Calculated properties

formula	symmetry	case	method	remark	magnetic moment [μB/atom]
tetragonal CuCoSe<sub>2</sub>	P-4m2	using the MnCoSe<sub>2</sub> cell parameters	rVV10	-	0.5
trigonal Cs<sub>2</sub>ReF<sub>6</sub>	P-3m1	-0.75% (0001) biaxial strain	DFT (PBEsol)	-	0.3
orthorhombic CrRuP	Pnma	+1.6% (001) biaxial strain	hybrid DFT (HSE06)	-	0.0
Fe4PdAl2	R-3m	at 2 GPa	DFT (PBEsol)	-	1.2
monoclinic MnSn<sub>2</sub>O<sub>2</sub>Cl<sub>2</sub>	C2/m	collinear up-up-down state	B3LYP	-	0.2
MnFe3	P63/mmc	-	OFR2	-	0.0
rhombohedral MoAgCl<sub>6</sub>	R-3	+2% strain applied along the [1-100] axis	DFT (r2SCAN)	-	0.1
trigonal Ti<sub>2</sub>VSSe<sub>5</sub>	P3m1	using the Hf<sub>2</sub>VSSe<sub>5</sub> cell parameters	rev-vdW-DF2	-	0.1
VFeIrNi	Pmmm	-	DFT-LDA	doubtful	0.4
C2CaCoCr	I-4m2	spins up-up-down	DFT (r2SCAN)	doubtful	0.1
orthorhombic Fe<sub>5</sub>Ge<sub>2</sub>	Ibam	-2% (001) biaxial strain	DFT (r2SCAN)	doubtful: it relaxed to a cell whose proportions differ from the given one's by over 8%	1.8
orthorhombic RuAgCo	Pmm2	using the RuIrCo cell parameters	LDA (VWN)	-	0.5
V2CoNi3	P4/mmm	-	hybrid DFT (HSE06)	doubtful: the cell isn't fully relaxed	0.4
RaIrPtO6	P312	-	DFT (r2SCAN)	-	0.3
hexagonal Hf<sub>2</sub>FeN	P6<sub>3</sub>/mmc	-	DFT (PBEsol)	-	0.2
cubic LaCoZn<sub>3</sub>	Pm-3m	P = 15 GPa	optB88-vdW+SOC	doubtful	0.0
cubic IrMn<sub>7</sub>	Fm-3m	-	DFT (r2SCAN)	-	3.5
tetragonal Rb<sub>2</sub>VF<sub>4</sub>	I4/mmm	spiral magnetic structure, 120° turn angle	hybrid DFT (HSE06)	-	0.0
cubic Ru<sub>2</sub>FeAl	Fm-3m	(110) biaxial strain, ε<sub>∥</sub> = +1.6%, ε<sub>⊥</sub> = 0	HISS	not the ground state	1.1
tetragonal LuMn<sub>2</sub>Sn<sub>2</sub>	I4/mmm	-4.5% (100) biaxial strain	HISS	not the ground state	0.0
rhombohedral CuMg<sub>3</sub>O<sub>4</sub>	R-3m	-	hybrid DFT (HSE06)	-	0.1
tetragonal LaMoO<sub>4</sub>	I4<sub>1</sub>/amd	using the GdMoO<sub>4</sub> cell parameters	PBEsol+U	-	0.2
tetragonal CaCuFeGe<sub>2</sub>	I-4m2	-2.4% (001) biaxial strain	DFT (PBEsol)	not the ground state	0.4
monoclinic Au<sub>4</sub>Mn<sub>2</sub>Li<sub>3</sub>	C2/m	-	hybrid DFT (HSE06)	-	1.0